Ir6Pt (R-3m), In substituting for Ir (site 1 of 3), 16.7% In
functional: PBE
lattice parameter a: 2.812 angstrom
avg. dopant–NN distance (12 neighbors): 2.838 angstrom
relative variation of the volume per atom: 5.063 %

Mg3F2Br4 (I4/mmm), I substituting for Br, 1 in 16
functional: HSE06@PBE
calculated maximum bandgap in the neighbourhood of the Fermi energy: 4.165 eV
calculated energy separation between the highest filled and lowest empty states: 4.165 eV